DFT results

| crystal | symmetry | system | theory | result |
|---|---|---|---|---|
| V8Mn | I4/mmm | (110) surface, ending in 3 V over V2Mn | r2SCAN | tensile surface stress averaged over directions 0.2 N/m |
| AcCl3 | P63/m, #176 | oxygen atom occupying a chlorine lattice site (O_Cl) | r²SCAN+rVV10 with HSE06 band edges | zero phonon line (electron capture at charge 0) 4.67 eV; relaxation energy (electron capture at charge 0) 1.71 eV; mean phonon energy (electron capture at charge 0) 20 meV; lower bound on the Huang Rhys factor (electron capture at charge 0) 85.5; classical barrier to nonradiative capture (electron capture at charge 0) 1.28 eV; emission peak if radiative (electron capture at charge 0) 2.96 eV |
| Hf5B6 (021) | Cmmm, #65 | outermost layer half a layer of Hf, subsurface Hf, Hf and B | r2SCAN | work function 3.37 eV |
| SrMg2S3 | P-3m1, #164 | fluorine atom occupying a sulfur lattice site (F_S), Wyckoff 2d, x = 1/3, y = 2/3, z = 0.8 | r²SCAN with HSE06 band edges | transition level above valence band (+1/0) 3.50 eV; transition level below conduction band (+1/0) 0.03 eV |